MS2 gives a substitutional lutetium impurity at the ytterbium site (LuYb) in anti-Th3P4-type Yb4As3 (1/16 substitution) a DOS near E_F (about ±0.4 eV) of 0.538 states/eV per atom.
HSE06 hybrid DFT predicts that the (100) surface of BaCoAuP (P4/nmm, No. 129) (film thickness 7.6 Å) has a work function φ of 3.24 eV.
HSE06 hybrid DFT gives a sheet of Zr6PS9Te2 (far pair) (remark: doubtful: it includes the strain energy of another functional's geometry) a pair binding energy (negative = bound) of -1.068 eV.
r2SCAN meta-GGA predicts that Zr2RuGe2 (P4/mbm, No. 127) has a lattice parameter a of 6.474 Å and a c-axis lattice parameter of 4.169 Å.
MACE-MPA-0 (machine-learned potential) predicts that Ir16NiPt (C2/m, No. 12) has a Hill shear modulus of 197.1 GPa, a Young's modulus (Voigt–Reuss–Hill average) of 508.4 GPa, a highest phonon frequency at q = 0 for the cell used in the calculation of 189.1 cm^-1, an Ir8Pt–Ir8Ni mixing energy (I4/mmm endmembers as reference) of 0.455 meV/atom, a Voigt-Reuss-Hill Poisson ratio ν_VRH of 0.290 and a longitudinal sound velocity v_l (polycrystalline) of 5.565 km/s.
r2SCAN+SOC predicts that the (110) surface of KTlSe3 (Cmc2_1, No. 36) (film thickness 18.0 Å) (remark: doubtful: it includes the strain energy of another functional's geometry) has a surface energy γ of 0.20 J m-2.
DFT (PBEsol) predicts that the (001) surface of Cs2HfCl4Br2 (C2/m) (12.2 Å film) has an EA of 2.74 eV.
r2SCAN meta-GGA predicts that the (11-20) surface of Hf10Ga6C (P-31m) (7.9 Å film) has a mean distance to the closest neighbouring atom of 2.540 Å, a z_max − z_min of the slab's atomic positions of 7.004 Å and a smallest interatomic separation of 2.218 Å.
M06-SX predicts that Mg3Ga (Cmcm, No. 63) has a DOS near E_F (about ±0.4 eV) of 0.239 states/eV per atom.
DFT-LDA predicts that the (0001) surface of Au2ZnGa2 (P-3m1, No. 164) (film thickness 15.8 Å) (remark: doubtful: it includes the strain energy of another functional's geometry) has a surface energy γ of 0.89 J m-2.
HSE06 hybrid DFT gives a substitutional barium impurity at the lanthanum site (BaLa) in KLaTi2O6 (Imm2, No. 44) (1/4 substitution) (remark: doubtful: the cells may be in different spin or electronic states, so their differences needn't come from the stated change) a theoretical largest energy gap near the Fermi level of 3.251 eV.
HSE06 hybrid DFT predicts that a neutral native gold interstitial (Au(i)) in YAu2Al3 (P6/mmm, No. 191) (54 atoms per supercell) (remark: doubtful) has a DOS near E_F (about ±0.4 eV) of 0.224 states/eV per atom.